With transition-state theory on optB88-vdW//r²SCAN+rVV10, we obtain for the reaction Ru(cymene)(chd) → Ru(chd)* + cymene* (Ru(cymene)(chd) = (1,3-cyclohexadiene)(p-cymene)ruthenium) at a full inhibitor layer of butanethiol (bound by BuSH → C4H9S* + ½ H2; 5.6 per nm²) on bare (100) face of TiN (surface cell area 1.78 nm², p = 10 Pa) (remark: not checked against measurements; a structure isn't fully relaxed; a surface atom is drawn up, over an unknown barrier; from a constrained structure, not a true saddle; its electronic state is in doubt; the final products' energy is unknown; the reference layer relaxed to a lower form; the top may be a constrained point on the way into the layer; with estimated vibrations) a log₁₀ of the net reaction rate per surface site (s⁻¹) at 150 °C, side reactions ignored of -96.8, a log₁₀ of the net reaction rate per surface site (s⁻¹) at 250 °C, side reactions ignored of -78.8 and a log₁₀ of the net reaction rate per surface site (s⁻¹) at 350 °C, side reactions ignored of -66.5.
With transition-state theory on rev-vdW-DF2//r²SCAN+rVV10, we obtain for the reaction [C8H17S]* + HfCl4 → Cl* + [C8H17S]HfCl3 at a full inhibitor layer of 1-octanethiol (bound by OctSH → C8H17S* + ½ H2; 6.1 per nm²) on bare tungsten(110) (surface cell area 1.48 nm², p = 10 Pa) (remark: not checked against measurements; from a constrained structure, not a true saddle; the final products' energy is unknown; the top may be a constrained point on the way into the layer; with estimated vibrations) a log₁₀ of the net reaction rate per surface site (s⁻¹) at 150 °C, side reactions ignored of -65.0, a log₁₀ of the net reaction rate per surface site (s⁻¹) at 250 °C, side reactions ignored of -52.8 and a log₁₀ of the net reaction rate per surface site (s⁻¹) at 350 °C, side reactions ignored of -44.4.
Calculations on the reaction [C2H6N]* + Ru(EtCp)2 → EtCp* + [C2H6N]Ru(EtCp) (Ru(EtCp)2 = bis(ethylcyclopentadienyl)ruthenium) at a full inhibitor layer of (dimethylamino)trimethylsilane (bound by SiMe3(NMe2) → SiC3H9* + C2H6N*; 0.8 per nm²) on clean, unfunctionalized surface of amorphous HfO2 (surface cell area 1.19 nm², p = 10 Pa) with transition-state theory on optB88-vdW//r²SCAN+rVV10 (remark: not checked against measurements; an unconfirmed saddle; one patch of a glass that a learned potential made; the separated products may be too high; with estimated vibrations) yield a log₁₀ of the net reaction rate per surface site (s⁻¹) at 150 °C, side reactions ignored of -28.8, a log₁₀ of the net reaction rate per surface site (s⁻¹) at 250 °C, side reactions ignored of -23.1 and a log₁₀ of the net reaction rate per surface site (s⁻¹) at 350 °C, side reactions ignored of -19.4.
Calculations on the reaction O-H* + HfCl4 → O-HfCl3* + HCl at a full inhibitor layer of (dimethylamino)dimethyl(octyl)silane (bound by SiMe2(nOct)(NMe2) + H* → SiC10H23* + C2H7N; 2.8 per nm²), less one molecule per cell, on a-SiO2 with a surface OH coverage of 4.1 per nm² (surface cell area 1.45 nm², p = 10 Pa) with transition-state theory on HSE06-D3(BJ)//r²SCAN+rVV10 (remark: not checked against measurements; an unconfirmed saddle; one patch of a glass that a learned potential made; the reference layer relaxed to a lower form; the separated products may be too high; the slab has a lower form; with estimated vibrations) yield a log₁₀ of the net reaction rate per surface site (s⁻¹) at 150 °C, side reactions ignored of 1.5, a log₁₀ of the net reaction rate per surface site (s⁻¹) at 250 °C, side reactions ignored of 1.2 and a log₁₀ of the net reaction rate per surface site (s⁻¹) at 350 °C, side reactions ignored of 1.0.